We ran PBE+U on O$_6$PbSrTiZr (Pmm2, No. 25) (remark: doubtful) and found that its electron effective mass is 0.82 mₑ.
Experimentally, InSe (phase not stated) has a band gap of 1.27 eV (single crystal, n-type, long-wavelength photoresponse cut-off, photocurrent spectrum cut-off). We ran r²SCAN on indium(II) selenide (I4/mcm, No. 140) and found that its calculated energy gap is 0.23 eV.
We ran mBJ on PbPSe3 (P21/c) (remark: doubtful: the k-points may have missed a band edge, or a crossing of bands) and found that its calculated E$_g$ (direct) is 2.348 eV.
When a sheet of WPI (-1.5% biaxial strain in its plane) is calculated with GGA-PBE (remark: without LO-TO splitting), the ω$_{max}$(Γ) is 303 1/cm.
When KSe$_3$Ta (Pm-3m, No. 221) is calculated with GGA-PBEsol, the electronic density of states near the Fermi level (within about 0.2 eV) is 0.419 states/eV per atom.
When Al$_3$CuFeNi$_3$ (P4mm, No. 99) is calculated with SCAN, the electronic density of states near the Fermi level (within about 0.2 eV) is 0.445 states/eV per atom.
We ran PET-MAD-S 1.6+D3(BJ) (machine-learned potential) on Zn4SSe3 (Pm) and found that its formation energy per atom is -0.90 eV/atom.
When VCuI2F (P2/m) is calculated with GGA-PBEsol, the mean distance d$_{avg}$ of the 4 nearest atoms from the I site is 2.749 Å.
We ran GGA-PBEsol on CrIr3 (Pm-3m) and found that its electronic density of states near the Fermi level (within about 0.2 eV) is 0.711 states/eV per atom, its mean Fermi velocity ⟨v$_F$⟩ is 5.535 10⁵ m/s, its spin polarization around the Fermi energy is 40.19 % and its largest on-site spin moment is 1.569 Bohr magnetons.
We ran SevenNet-0 (machine-learned potential) on calcium dichloride (Fm-3m, No. 225) (shear strain of +1.12% between the [110] and [001] directions) and found that its ΔE vs. the undeformed cell is 0.027 meV per atom and its stress in shear is 0.029 GPa.
We ran GGA-PBE on a sheet of platinum(IV) selenide (isotropic in-plane strain of -1.5%) and found that its calculated E$_g$ (direct) is 1.559 eV.
When GeSi$_3$ (P3m1, No. 156) (under uniaxial strain of +0.8% in the [0001] direction) is calculated with GFN1-xTB (tight binding), the ΔE vs. the undeformed cell is 0.644 meV per atom and the uniaxial stress (tension positive) is 1.139 GPa.